First-principles data

Within HSE06+D3, C2HgN2 in I-42d (at a pressure of 2 GPa) is found to have a theoretical band gap of 6.04 eV.
Within GGA-PBEsol, PbGe3 in I-42d is found to have a ΔHf of 0.16 eV/atom.